First-principles data

When CaCuO3 in Pnma is calculated with r²SCAN, the density ρ is 4.81 g/cc, the formation energy with respect to competing phases is 164 meV atom⁻¹, the cohesive energy of the solid is 4.43 eV per atom and the Fermi-level density of states is 0.50 per eV per atom.
When NbNaO2 in P6_3/mmc is calculated with r2SCAN+rVV10, the density ρ is 5.70 g/cc, the formation energy with respect to competing phases is -103 meV atom⁻¹ and the cohesive energy of the solid is 5.91 eV per atom.
We ran r²SCAN on BaRu4O8 in I4/m and found that its density ρ is 7.39 g/cc, its formation energy with respect to competing phases is 40 meV atom⁻¹, its cohesive energy of the solid is 5.28 eV per atom and its Fermi-level density of states is 0.33 per eV per atom.
When MoVNb2Se6 in P6_322 is calculated with r²SCAN, the density ρ is 6.62 g/cc, the formation energy with respect to competing phases is 27 meV atom⁻¹ and the cohesive energy of the solid is 4.80 eV per atom.
When AgInS2 (AIS) in P-4m2 is calculated with r2SCAN+rVV10, the density ρ is 4.92 g/cc, the formation energy with respect to competing phases is 10 meV atom⁻¹ and the cohesive energy of the solid is 3.54 eV per atom. In the lab, AgInS2 (chalcopyrite, I-42d) shows a density of 5 g/cm³ (X-ray).
We ran r²SCAN on Cu2HgSiTe4 in Pmn21 and found that its density ρ is 6.44 g/cc, its formation energy with respect to competing phases is 4 meV atom⁻¹ and its cohesive energy of the solid is 2.89 eV per atom. Experiment gives Cu2HgSiTe4 (stannite, I-42m) a density of 6.551 g/cm³ (300 K, X-ray).
We ran r2SCAN+rVV10 on Ga4Zn9Te11 in Pm and found that its density ρ is 5.60 g/cc and its cohesive energy of the solid is 2.73 eV per atom.
When PdO2 (palladium(IV) oxide) in P-3m1 is calculated with rev-vdW-DF2, the density ρ is 6.65 g/cc and the formation energy with respect to competing phases is 16 meV atom⁻¹. Experiment gives PdO2 (rutile, P42/mnm) a density of 7.44 g/cm³ (powder, pycnometric).
We ran r²SCAN on Pd5SnGe2 in I4/mcm and found that its density ρ is 10.47 g/cc, its formation energy with respect to competing phases is 95 meV atom⁻¹, its cohesive energy of the solid is 4.36 eV per atom and its Fermi-level density of states is 0.27 per eV per atom.
We ran r²SCAN on Cu2Si in Fm-3m and found that its density ρ is 6.26 g/cc, its formation energy with respect to competing phases is 134 meV atom⁻¹, its cohesive energy of the solid is 4.09 eV per atom and its Fermi-level density of states is 0.35 per eV per atom.
We ran r2SCAN+rVV10 on cinnabar (mercuric sulfide) and found that its density ρ is 8.11 g/cc and its cohesive energy of the solid is 2.15 eV per atom. When HgS (P3121) is measured, the density is 8.1 g/cm³ (cinnabar). When HgS (F-43m) is measured, the cohesive energy is 95 kcal/mol (four-coordinate structure).
When BeSiP2 in P-4m2 is calculated with r²SCAN, the density ρ is 2.47 g/cc, the formation energy with respect to competing phases is 8 meV atom⁻¹ and the cohesive energy of the solid is 4.25 eV per atom.